Task: estimate the r2SCAN+rVV10 result for the etch step *Ga + *NH2 + HCl(g) → *Ga-Cl + NH3(g) (HCl turning NH2 into NH3; once the site has reacted with 2 HCl) on (101̄0) face of GaN with no preadsorbed species (simulation box with 0.99 nm² in-plane area).
Answer: ΔE_ZPE (separated reactants → separated products) 0.03 eV

Task: estimate the B2GP-PLYP-D3(BJ)//ωB97X-D3(BJ) result for the gas-phase dissociative ionization e⁻ + (SiMe2OMe)2O → CH3OSi(CH3)OSi(CH3)2OCH3 + CH3⁺ + 2 e⁻ (parent molecule: 1,3-dimethoxytetramethyldisiloxane) (remark: not checked against measurements).
Answer: 0 K thermochemical limit for the reaction 13.75 eV

Task: estimate the DFT-r2SCAN result for Mo on Ir's site at the coherent twin boundary on (111) in Ir [Fm-3m] (remark: not checked against measurements; the reference site may not be converged).
Answer: ΔE_seg (site adjacent to the fault plane, nearest position, negative = segregation favored) -0.122 eV and segregation energy at the lowest-energy site near the fault (negative = bound) -0.133 eV

Q: What does r2SCAN+rVV10 give for the reaction Si-C + HF → Si-F + H-C of one molecule with one Si-C bond in hydrogenated amorphous silicon carbon nitride (SiCN:H) with 39 at.% H (model composition Si₃₆N₂₂C₂₈H₅₄) (attack at Si with 1 N and 3 C nearest neighbors, breaking a typical 1.91 Å bond to C, which has 4 Si neighbors and bond angles of 99°, 102° and 108° with that bond) (remark: barely checked against measurements; the glass is a bond-switching model; probably about 0.2 eV too low, to judge by coupled cluster on molecules)?
A: The transition state energy E_TS (referenced to the free gas and pristine glass) is 1.62 eV and the E_TS − E(lowest state of the molecule beside the bond) is 2.03 eV.

Task: estimate the HSE06-D3(BJ) on r2SCAN+rVV10 geometries result for a parallel bilayer of ZrSe2 on GaSe in AbbA AbC stacking (sites labeled bottom to top, uppercase for anions and lowercase for cations, strained to the same lattice parameter) (remark: not checked against measurements).
Answer: electrostatic potential jump from the vacuum below to the vacuum above -115.5 mV

Task: estimate the ωB97M-V//ωB97X-D3(BJ) result for the gas-phase dissociative electron attachment e⁻ + GeF4(OMe2) → GeF4⁻ + Me2O (remark: not checked against measurements).
Answer: 0 K thermochemical limit for the reaction -1.02 eV

Q: What does LAK give for IrCuAl₂ [Cmme] (r2SCAN cell and atomic positions, with b > c > a)?
A: The average Fermi velocity is 5.83 ×10⁵ m/s.

Q: What does LAK on r2SCAN geometries give for a Zn atom (bonded to 5 O at 1.97 to 2.44 Å) in amorphous In-Zn oxide (In:Zn = 1:3) (defect-free, quenched sample 2) (remark: such values missed their lab check; a learned potential made the glass)?
A: The ⁶⁷Zn C_Q is 10.4 MHz.

Q: What does rev-vdW-DF2 give for Ge-doped stepped Mo(321) (one dopant atom on the Mo site 0.7 Å below the surface)?
A: The vertical offset of Ge above the highest atoms of the clean substrate is -0.50 angstrom, the Ge displacement from the ideal lattice site is 0.28 angstrom, the d_min(Ge–Mo) is 2.67 angstrom, the Bader charge on Ge is -0.43 e and the maximum displacement of the host atoms is 0.09 angstrom.

Task: estimate the r2SCAN+rVV10 on rescaled PBEsol geometries result for the step along [1-12] on the (110) surface of Cu [Fm-3m] (unreconstructed, one layer high) (remark: this method missed its lab check).
Answer: step formation energy β per unit length extrapolated to infinite terrace width from 4.1–12.4 Å wide terraces 42.7 meV/Å

Q: What does RPBE ΔSCF on r2SCAN+rVV10 geometries give for a C atom (bonded to H and 2 C, and to Ni of the surface; one of 2 alike) of intact adsorbed MgCp2 on clean NiSi(010) slab (Miller indices referred to the Pnma cell with b shortest) (at a coverage of 0.89/nm²) (remark: not checked against measurements; the thin slab distorts; the surface is metastable, as it has a lower form; partly dissociated, with a bond stretched by over 18%; at best metastable, as a reacted form is lower)?
A: The core-level C 1s binding-energy shift (relative to C bonded to H, 2 C and Mg in gaseous MgCp2, after adding the adsorbate-free surface's work function) is -1.15 eV.

Task: estimate the DFT-r2SCAN result for an O atom (bonded to 2 In and 2 Zn; to 3 In and 1 Zn without the defect; 2.85 Å from the defect) at interstitial H (charge -1; as a hydroxyl; nearest metals In at 2.5 Å, In at 2.6 Å, Zn at 2.6 Å, Zn at 2.7 Å and In at 2.9 Å) in In-Ga-Zn oxide (amorphous, 5:1:6 metal atomic ratio) (remark: such values missed their lab check; a learned potential made the glass; it may ionize in a larger cell; metals trap two of the electrons, and in HSE06 such forms are almost never as stable as charge +1; includes a lasting rearrangement of the glass).
Answer: oxygen-17 quadrupolar coupling C_Q -3.03 MHz and η_Q 0.47

Q: What does r2SCAN + transition-state theory with r2SCAN vibrations give for Li vacancy in Al3Li [Pm-3m] (remark: this method missed its lab check on diffusion in compounds; a lower path may exist)?
A: The log10 D_d (D_d in cm²/s, diffusivity of the defect itself, T = 300 °C) is -12.3.

Task: estimate the DFT-r2SCAN result for Ag substituting for Cu in amorphous Cu₅₀Zr₅₀ (site average) (remark: not checked against measurements; a learned potential made the glass; only 1 site gave a value; sites were chosen for an easy hop of the host's atom).
Answer: jump barrier into an adjacent copper vacancy 1.59 eV

Task: estimate the DFT-HSE06 result for an O vacancy with added F near the interface of amorphous Al2O3 on amorphous In3GaZn2O8 (1.3 Å into the amorphous In3GaZn2O8 from interface 1) (remark: one site in one model; a nearby site is lower; a lower state of another sort isn't counted; a lower structure may be missing; not checked against measurements).
Answer: energy gain on capture of a free F atom (positive if bound), Fermi level at the a-In₃GaZn₂O₈ valence band maximum 2.73 eV, dissociation energy for release of a free F atom, E_F at midgap of a-In₃GaZn₂O₈ 3.87 eV and binding energy of F relative to a free F atom (positive if bound), Fermi level at the CBM of amorphous In₃GaZn₂O₈ 5.00 eV

Task: estimate the HSE06 on r2SCAN geometries result for a Ga atom (bonded to 4 O; 3.91 Å from the defect) at an O vacancy holding one H (charge -1; as H on metal; the missing O was bonded to 3 In and 1 Ga; nearest metals In at 1.6 Å, In at 1.7 Å, In at 2.5 Å, In at 3.3 Å and In at 3.4 Å) in In-Ga-Zn oxide (amorphous, 4:1:1 metal atomic ratio) (remark: such values missed their lab check; a learned potential made the glass; it may ionize in a larger cell; metals trap two of the electrons, and in HSE06 such forms are almost never as stable as charge +1).
Answer: C_Q (e²qQ/h) of ⁷¹Ga -12.7 MHz

Q: What does PBEsol on r2SCAN+rVV10 geometries give for a shorted FeCAP made of (001)-oriented Pca21 Hf₀.₅Zr₀.₅O₂ and Hf(0001) electrodes (ordered alloy, 8 cation layers thick, Hf (hcp) strained to the film's in-plane lattice, single-domain state, abrupt interfaces, polarization zero at cubic fluorite) (remark: not checked against measurements; the electrode is strained by up to 5.1%)?
A: The out-of-plane electric field E_film (negative if opposed to the polarization P) is 2.1 MV/cm.

Task: estimate the DFT-r2SCAN result for polar o-Hf₀.₅Zr₀.₅O₂ with 6.25% of the cations replaced by Sc and 1.56% of the O sites left vacant as compensation ((001) film, -1% epitaxial strain, one Hf₁₅Zr₁₅Sc₂O₆₃ SQS supercell) (remark: not checked against measurements).
Answer: a 5.204 angstrom, unit-cell dimension along the b axis 5.000 angstrom and unit-cell dimension along the c axis 5.120 angstrom

Q: What does CCSD(T)//ωB97X-D3(BJ) give for gaseous Ti(NH3) (name: amminetitanium) (remark: not checked against measurements)?
A: The vertical ionization energy is 5.47 eV and the adiabatic ionization energy (AIE) is 5.46 eV.

Task: estimate the RPA@PBEsol//r2SCAN+rVV10 result for AlMe3/Si(100)-(2×1):H with one H on each dimer atom (coverage 0.85 × 10¹⁴ cm⁻², molecular state) (remark: not checked against measurements; counts from the monomer, though the vapour can be largely dimers).
Answer: adsorption energy (negative if bound) -0.38 eV

Q: What does B3LYP-D4/C-PCM give for the second transition structure along the aqueous pathway for NH₃-facilitated Si–N scission by water in silicon nitride modeled as a Si(NH₂)₃-NHSiH₃ cluster (3 further explicit waters, etchant at 1 mol/L, associative path; at this point: Si-N breaks and H transfer)?
A: The Si–N_LG distance (LG: leaving group) is 1.983 angstrom and the modulus of the imaginary frequency ω_i is 1040 cm^-1.

Q: What does r2SCAN+rVV10 give for interstitial F in alpha-GeTe [R3m]?
A: The Bader charge of the F atom in charge state +1 is -0.79 e and the Bader charge of the F atom in charge state -1 is -0.83 e.

Q: What does r2SCAN with semicore states give for an O atom (bonded to 1 In, 1 Ga and 1 Zn at 1.84 to 2.16 Å) in In-Ga-Zn oxide (amorphous, 1:3:2 metal atomic ratio) (quenched sample no. 3, free of defects) (remark: such values missed their lab check; a learned potential made the glass)?
A: The oxygen-17 quadrupolar coupling C_Q is 4.76 MHz.

Task: estimate the DFT-HSE06 result for the O–O complex (Oᵢ–Oᵢ) in α-Al₂O₃ [R3̄c] (charge +1, spin 1/2, about C1 symmetry, nucleus: O with 1 O at 1.39 Å and 2 Al at 1.80 to 1.83 Å, part of the defect, 2.14 Å from the atom with the most spin).
Answer: isotropic hyperfine interaction with the oxygen-17 nucleus -1.84 MHz, ¹⁷O dipolar hyperfine coupling T (A∥ = a_iso + 2T) -9.73 MHz, oxygen-17 quadrupole coupling constant (QCC) -17.0 MHz, quadrupolar asymmetry parameter η_Q 0.26, Voronoi atomic spin population ρ 0.053 electrons and local s-channel spin population (PAW-sphere projection) 0.001 electrons

Q: What does DD-PBE0 on HSE06 geometries give for Ga on Si's site next to N on O's site in alpha-quartz SiO2 [P3221] (charge 0, spin 1, about C1 symmetry, nucleus: Si with 3 O at 1.59 Å and 1 N at 1.77 Å, 1.77 Å from the atom with the most spin) (remark: the isotropic part lacks core polarization)?
A: The isotropic HFCC of ²⁹Si is 28.6 MHz and the axial component b of the ²⁹Si hyperfine tensor (A∥ = a + 2b) is -0.80 MHz.

Task: estimate the rev-vdW-DF2//r2SCAN+rVV10 result for the reaction aniline → NHPh* + H* (by N-H scission, opening one of the surface's Si-N bonds) on β-Si₃N₄(0001) terminated with 6.0 Cl/nm² and 6.0 NH/nm² (1.50 nm² of surface per supercell) (remark: r2SCAN+rVV10 missed its lab check on barriers; a higher saddle may lie on the way).
Answer: activation barrier from the adsorbed state 2.72 eV and saddle-point energy relative to the isolated reactants 2.35 eV

Task: estimate the transition-state theory on rev-vdW-DF2//r2SCAN+rVV10 (no better than guessing on published processes) result for the initial uptake of MoOCl4 with no inhibitor on bare Mo(110) versus amorphous Si2N2O with 1.7 NH2, 3.4 OH and 3.4 NH per nm² (precursor at 10 Pa) (remark: this method missed its lab check on sticking probabilities; first steps on ideal surfaces, not a film's selectivity; one patch of a glass that a learned potential made; the slab has a lower form; this approach missed its lab check on selectivity; uptake on Mo(110) may be too high).
Answer: log10 of the Mo(110)/Si₂N₂O uptake rate ratio at 250 °C 0.3, log10 of the Mo(110)/Si₂N₂O uptake rate ratio at 400 °C 1.2 and log10 of the Mo(110)/Si₂N₂O uptake rate ratio at 550 °C 1.9

Q: What does r2SCAN+rVV10 give for the band of the antisymmetric Si-H stretch of SiH2 bonded to Si (one mode per cell) at the reacting site after the step Si2H6(g) → Si2H5* + H* (at the two atoms of one dimer (bare Si and bare Si)) on clean Si0.75Ge0.25(001)-2×1 (computational cell 2.4 nm² in area) (remark: the product may have lower forms)?
A: The mean bond length ⟨r⟩ of the stretching bonds is 1.485 angstrom and the Cartesian IFC between the bonded atoms in the bond direction is 16.8 eV/Å².

Task: estimate the PBEsol ΔSCF on r2SCAN+rVV10 geometries result for a C atom (bonded to 3 H and Al) of intact adsorbed AlMe3 on clean (100)-oriented TiN surface (at a coverage of 0.86/nm²) (remark: its lab check passed, but had no case like this; the hole is probably overscreened in this small cell).
Answer: Fermi-referenced C 1s XPS binding energy calibrated to a single measured peak 284.29 eV

Q: What does rev-vdW-DF2 give for the cleavage of one Al–Cl bond in adsorbed Al(N(CH₃)₂)Cl₂ to give adsorbed Al(N(CH₃)₂)Cl and Cl on Al-terminated RuAl(100) (remark: this method missed its lab check)?
A: The barrier height from the adsorbed reactant to the transition state is 0.57 eV and the E_a,app (from the gas-phase reactant) is -2.33 eV.

Task: estimate the HSE06+D3(BJ)//r2SCAN+rVV10 result for Ru_4 adsorbed on pristine rutile TiO₂(110) (best structure from the search, no reaction with the substrate) (remark: the same calculation in r2SCAN+rVV10 missed its lab check; depends on the slab's thickness).
Answer: cluster binding energy per atom vs. separated adatoms on the surface (positive = bound) 1.18 eV, mean adsorption energy per atom relative to free atoms (positive = exothermic) 3.50 eV and fragmentation energy, N → 2 + 2 atoms, both fragments adsorbed 2.11 eV

Q: What does HSE06 on r2SCAN+rVV10 geometries give for an antiparallel bilayer of SnS2 in AbC AcB stacking (at -4% biaxial strain, sites lettered from the bottom, anions in capitals) (remark: not checked against measurements)?
A: The valence band maximum at 0.22 of the way from Γ to M relative to the upper vacuum level is -6.994 eV, the VBM weight on layer 1 from the bottom is 50 %, the VBM weight on layer 2 from the bottom is 50 %, the conduction band minimum at M relative to the top vacuum level is -4.801 eV, the CBM weight on layer 1 from the bottom is 44 % and the CBM weight on layer 2 from the bottom is 56 %.